* RuH(PF2)2(PF3)2* dissociation to Ru(PF2)2(PF3)2* + H* at the (0001) surface of ruthenium: RPBE//rev-vdW-DF2 (remark: this method puts whole depositions too far uphill; a bond is so stretched that an adsorbate may be little more than its pieces) reaction energy E_rxn, non-interacting separate adsorbates -0.20 eV
* the reaction CH2* + O* → CH* + OH* on Mo(110): r²SCAN+rVV10//rev-vdW-DF2 (remark: not checked against measurements) reaction energy E_rxn, non-interacting separate adsorbates 0.32 eV
* a-HfO2 (6.7 OH/nm²), reaction Hf(NO3)4 → Hf(NO3)3* + NO3*, 1.19 nm² surface unit cell: HSE06-D3(BJ)//r²SCAN+rVV10 (remark: not checked against measurements; one patch of a glass that a learned potential made) adsorbed-product state energy with respect to the isolated reactants -2.77 eV
* SiCl2(a) → SiCl(a) + Cl(a) on the Rh(111) surface with a preadsorbed silicon density of 15.9 atoms/nm², 1.01 nm² surface supercell: RPBE//rev-vdW-DF2 (remark: not checked against measurements) reaction energy E_rxn, non-interacting separate adsorbates 0.22 eV
* reaction TaCp2* → Ta(Cp)* + (Cp)* on Si-terminated TaSi2(10-12): RPBE//rev-vdW-DF2 (remark: this method puts whole depositions too far uphill) reaction energy E_rxn, non-interacting separate adsorbates -1.29 eV
* elementary step *AlH(N(CH3)3) → *Al(N(CH3)3) + *H on the Al/Sc termination of Al3Sc(111): r²SCAN+rVV10//rev-vdW-DF2 (remark: this method puts whole depositions too far uphill) reaction energy E_rxn, non-interacting separate adsorbates -0.46 eV
* the reaction CHCN* → CH* + CN* on Si-terminated NiSi2(111): rev-vdW-DF2 (remark: not checked against measurements) reaction energy E_rxn, non-interacting separate adsorbates 0.86 eV
* bare W(110), reaction ZrCl4 → ZrCl3* + Cl*, 1.13 nm² cell: RPBE//r²SCAN+rVV10 (remark: not checked against measurements) adsorbed-product state energy with respect to the isolated reactants -1.00 eV
* reaction CH3CH2CH2CH3(a) → CH3CH2CH2CH2(a) + H(a) on Al-terminated γ-TiAl(110): RPBE//rev-vdW-DF2 (remark: not checked against measurements) reaction energy E_rxn, non-interacting separate adsorbates 0.47 eV
* a-Al2O3 (7.2 OH/nm²), reaction OH* + Hthd → thd* + H2O (Hthd = 2,2,6,6-tetramethyl-3,5-heptanedione (enol)), 2.22 nm² surface unit cell: optB88-vdW//r²SCAN+rVV10 (remark: not checked against measurements; one patch of a glass that a learned potential made; the slab has a lower form) adsorbed-product state energy with respect to the isolated reactants -1.38 eV, energy of the separated products relative to the separated reactants -0.65 eV, byproduct desorption energy, E_des 0.73 eV
* amorphous WO3 with 4.1 OH per nm² (a model of tungsten's native oxide), reaction H2 → H* + H*, 1.46 nm² cell: rev-vdW-DF2//r²SCAN+rVV10 (remark: not checked against measurements; one patch of a glass that a learned potential made) adsorbed-product state energy with respect to the isolated reactants 0.98 eV
* SiI3OC(CH3)(CHC(CH3)(O))* → SiI2OC(CH3)(CHC(CH3)(O))* + I* on the Si-terminated IrSi(011) surface (b < a < c): RPBE//rev-vdW-DF2 (remark: not checked against measurements; a lower, chelated state may have been missed) reaction energy E_rxn, non-interacting separate adsorbates -1.59 eV